* TaC (space group Fm-3m), N migration by the interstitial mechanism, rock-salt: r²SCAN migration barrier (in all three dimensions) 1.05 eV
* PdGeSeS2 (space group C2/m), (001) surface, ending in S over Ge, from the bulk band edges: HSE ionization energy 6.6 eV
* TiAs₂O₇ (titanium pyroarsenate) (space group C2/c, #15), holmium on the titanium site: HSE (remark: further charges may be stable; 4f levels left out) transition level above valence band (0/-1) 0.72 eV, transition level below conduction band (0/-1) 3.86 eV
* Ti1.5Mn1.5AlC (space group Pm-3m), random alloy: r²SCAN mean sizes of spin moments in atomic spheres (Ti) 0.14 μB, mean sizes of spin moments in atomic spheres (Mn) 2.98 μB
* D022 titanium trialuminide, neutral aluminum vacancy, Al-rich growth, Wyckoff site 2b at x = 0, y = 0, z = 0.5: r²SCAN formation energy 2.6 eV
* 2H-tungsten diselenide, interstitial arsenic: DD-RSH-CAM transition level above valence band (+2/0) 0.12 eV, transition level below conduction band (+2/0) 1.39 eV, transition level above valence band (0/-1) 0.52 eV, transition level below conduction band (0/-1) 0.99 eV
* Ta₂V₀.₂₅Co₀.₇₅O₆ (space group P4₂/mnm, #136), random alloy: r2SCAN+U formation energy -2.9 eV per atom
* InPt₂Hf₂Sb (space group I4̄2d, #122), (001) slab, top layer 2 Pt, then Hf₂InSb, from the bulk band edges: HSE electron affinity 3.8 eV